Computed values

Crystal; Symmetry; Theory; Remark; Result
junction between BaGe0.25Sn0.75O3 and SrZrO3 on a (001) SrZrO3 substrate; -; a dielectric-dependent hybrid + spin-orbit coupling; -; "valence band discontinuity ΔE_v (positive if higher in BaGe0.25Sn0.75O3) 0.225 eV; calculated E_g(BaGe0.25Sn0.75O3) 2.37 eV; calculated E_g(SrZrO3) 5.93 eV"
Cu(100)/GaF3(01-12) stack; -; r2SCAN+rVV10; -; "shortest distance across the interface 2.22 Å; interfacial dipole energy -1.37 eV"
NbAu2(10-10)/cubic ZnS(110) stack; -; r2SCAN+rVV10; this method failed a lab check: work of separation; W_sep 1.98 J/m2
Sn2GeN4; Fd-3m; r²SCAN; -; "ρ_calc 7.23 g/cc; energy relative to the most stable decomposition products 171 meV atom⁻¹; cohesive energy E_c 4.11 eV atom⁻¹"
NaF(100)/CuAlS2(101) heterointerface; -; r2SCAN+rVV10 with HSE06 band edges; -; "valence band discontinuity ΔE_v (positive if higher in NaF) -4.30 eV; conduction band discontinuity ΔE_c (positive if higher in NaF) 1.41 eV"
junction between In0.1875Ga0.8125As0.6875Sb0.3125 and Al0.5625Ga0.4375As0.375Sb0.625 on a (001) InP substrate; -; HSE06 + spin-orbit coupling; -; "conduction band discontinuity ΔE_c (positive if higher in Al0.5625Ga0.4375As0.375Sb0.625) 0.795 eV; valence band discontinuity ΔE_v (positive if higher in In0.1875Ga0.8125As0.6875Sb0.3125) 0.00571 eV; calculated E_g(In0.1875Ga0.8125As0.6875Sb0.3125) 0.569 eV; calculated E_g(Al0.5625Ga0.4375As0.375Sb0.625) 1.37 eV"
Fm-3m Au(111) on P63/mmc MgMoN2(0001); -; r2SCAN+rVV10; -; "shortest distance across the interface 2.78 Å; interfacial dipole energy 1.74 eV"
CaS(100)/BeS(110) stack; -; r2SCAN+rVV10; -; "W_sep 0.286 J/m2; shortest distance across the interface 2.18 Å; interfacial dipole energy -0.757 eV"
Cd/amorphous Al2O3 gate stack; -; r2SCAN with HSE06 band edges; "a learned potential made the glass; doubtful"; hole Schottky barrier 4.58 eV
Cd/amorphous HfSiO4 gate stack; -; r²SCAN; a learned potential made the glass; "electrode work function (WF) after interface cleavage 3.83 eV; ideal work of separation with unrelaxed surfaces 0.290 J/m2"
Fm-3m NaI(100) on Ia-3 Sc2O3(100); -; r2SCAN+rVV10 with HSE06 band edges; -; "valence band discontinuity ΔE_v (positive if higher in NaI) 0.687 eV; conduction band discontinuity ΔE_c (positive if higher in NaI) -0.530 eV"
BaNb4O11; #182; r²SCAN; -; "lattice mismatch strain on 4H-SiC(0001) (best symmetry-preserving match) 2.8 %; smallest commensurate supercell area on 4H-SiC(0001) with strain ≤ 2% 107 Å²; lattice mismatch strain on 4H-SiC(0001) (best simple match that preserves symmetry) 2.8 %; lattice mismatch strain on 4H-SiC(0001) (best simple match) 2.8 %"